formula & space group & system & method & remark & result \\
\hline
Al(N(CH3)2)2(dmap) adsorbed on Al-terminated Ni2Al3(10-11) & - & dmap: 1-dimethylamino-2-propoxide & detailed balance with unit sticking on optB88-vdW//rev-vdW-DF2 & the same calculation in rev-vdW-DF2 missed its lab check on binding energies & log10(k$_{d}$/s⁻¹) for desorption at 200 °C -12.4; log10(k$_{d}$/s⁻¹) for desorption at 300 °C -6.7; log10(k$_{d}$/s⁻¹) for desorption at 400 °C -2.7 \\
Os & P63/mmc & Ta migration by the vacancy mechanism, on Os's site, paired with a vacancy of Os & optB86b-vdW on r²SCAN geometries & the same calculation in r2SCAN missed its lab check on differences between solutes & intrinsic diffusion activation energy (equilibrium vacancies) 6.25 eV; E$_{a}$ for diffusion at constant c$_{v}$ 2.95 eV \\